First-principles data

Formula & Space group & Functional & Remark & Density of states within about 0.2 eV of the Fermi level [states/eV per atom] & Spin polarisation near the Fermi level [%] \\
\hline
Co$_{2}$FeAl & Fm$\bar{3}$m & LAK & doubtful & 0.300 & 14.34 \\